Simulation summary

Task: estimate the r²SCAN result for a (112)-oriented ordered AlSb0.5P0.5 surface (I-42d, tetragonal).
Answer: surface formation energy 0.95 J/m2

Q: What does r2SCAN+rVV10 give for the (10-12) surface of BeCO3 (P3121)?
A: The surface formation energy is 0.88 J/m2.

Q: What does r²SCAN give for a (100)-oriented LiSi2P3 surface (Cmc2_1, orthorhombic)?
A: The surface formation energy is 0.70 J/m2.

Q: What does r²SCAN give for a (010) slab of Y-Pd-In compound YPd5In (Cmmm, orthorhombic)?
A: The surface formation energy is 0.94 J/m2.

Q: What does r²SCAN give for a (001) slab of Tl8HfMo6O24 (thallium hafnium molybdenum oxide) (C2/m, monoclinic)?
A: The surface formation energy is 0.12 J/m2.

Q: What does r²SCAN give for a (10-14) slab of Ca3SnO (calcium tin oxide) (R-3m, rhombohedral)?
A: The surface formation energy is 0.98 J/m2.

Task: estimate the r²SCAN result for a (100) slab of Ti-Co-Sn compound TiCoSn (F-43m, cubic).
Answer: surface formation energy 1.53 J/m2

Q: What does r²SCAN give for the (0001) surface of Al2GeC (P63/mmc)?
A: The surface formation energy is 1.46 J/m2.

Q: What does r2SCAN+rVV10 give for a (111) slab of NiIrGe2 (nickel iridium germanide) (P2_1/m, monoclinic) (spin polarization neglected)?
A: The surface formation energy is 1.78 J/m2.

Task: estimate the r²SCAN result for a (10-13) slab of Cu2S3 (copper sulfide) (P3m1, trigonal).
Answer: surface formation energy 0.34 J/m2

Q: What does r2SCAN+U+rVV10 give for a (10-1) slab of TaVO5 (tantalum vanadium oxide) (P2_1/c, monoclinic) (remark: perhaps lowered by a distortion)?
A: The surface formation energy is 1.00 J/m2.

Q: What does r²SCAN give for a (010) slab of CoNi2B3 (cobalt nickel boride) (Cmcm, orthorhombic)?
A: The surface formation energy is 2.02 J/m2.

Task: estimate the r²SCAN result for a (110) slab of TcGe (technetium germanide) (P2_13, cubic).
Answer: surface formation energy 1.92 J/m2

Q: What does r2SCAN+rVV10 give for a (1-30)-oriented Pb6Y2HfSn2Te13 surface (P-1, triclinic)?
A: The surface formation energy is 0.39 J/m2.

Q: What does r²SCAN give for a (32-51)-oriented Cd12Zn4OTe15 surface (R3m, rhombohedral) (remark: perhaps lowered by a distortion)?
A: The surface formation energy is 0.40 J/m2.

Task: estimate the r²SCAN result for a (10-10)-oriented Be2SiC2 surface (P6_3cm, hexagonal).
Answer: surface formation energy 2.52 J/m2

Task: estimate the r²SCAN result for the (10-12) surface of Ca2Bi2O7 (P3121) (remark: may be polar).
Answer: surface formation energy 1.08 J/m2

Q: What does r²SCAN give for a (10-13) slab of Zr-Ni-Al compound Zr3Ni6Al2 (P-6m2, hexagonal) (spin polarization neglected)?
A: The surface formation energy is 1.92 J/m2.

Q: What does GGA-PBEsol give for the (211) surface of Li4Ta3Mo4Re3N16 (Amm2) (remark: may be polar)?
A: The surface formation energy is 2.21 J/m2.

Task: estimate the r²SCAN result for the (010) surface of Ca3ScAlSiS8 (Pc).
Answer: surface formation energy 0.79 J/m2

Task: estimate the r²SCAN result for a (01-12)-oriented Li3Ta6W2Ir8Al5Sn3 surface (R3m, rhombohedral) (remark: may be polar).
Answer: surface formation energy 2.39 J/m2

Task: estimate the r2SCAN+rVV10 result for the (101) surface of Pb2InTe2Br (P21/m).
Answer: surface formation energy 0.34 J/m2

Q: What does r²SCAN give for a (001) slab of SmRu2Ge2 (samarium ruthenium germanide) (I4/mmm, tetragonal) (differently terminated)?
A: The surface formation energy is 1.36 J/m2.

Task: estimate the r²SCAN result for a (01-12) slab of UHf2C3 (uranium hafnium carbide) (P-3m1, trigonal).
Answer: surface formation energy 1.62 J/m2

Task: estimate the r²SCAN result for a (011) slab of Pt2CuSi (platinum copper silicide) (Pnma, orthorhombic).
Answer: surface formation energy 1.26 J/m2

Task: estimate the r²SCAN result for a (111) slab of Ti2Co2SnTe (titanium cobalt tin telluride) (I-42d, tetragonal) (spin polarization neglected) (remark: may be polar).
Answer: surface formation energy 1.94 J/m2

Q: What does r²SCAN give for a (011)-oriented cuspidine-type La4Ga2O9 surface?
A: The surface formation energy is 0.98 J/m2.

Q: What does r²SCAN give for a (211) slab of LiMgAs (lithium magnesium arsenide) (F-43m, cubic)?
A: The surface formation energy is 0.93 J/m2.

Q: What does r2SCAN+rVV10 give for the (501) surface of Zn2SbN3 (Imm2)?
A: The surface formation energy is 1.77 J/m2.

Q: What does r²SCAN give for the (103) surface of SrRh2Ge2 (I4/mmm)?
A: The surface formation energy is 1.12 J/m2.

Q: What does LDA give for the (40-3) surface of Au5Zn (C2/m)?
A: The surface formation energy is 1.14 J/m2.

Task: estimate the r²SCAN result for a (110) slab of Nb-Zn-Al compound Nb10ZnAl4 (P4_2/mnm, tetragonal).
Answer: surface formation energy 2.30 J/m2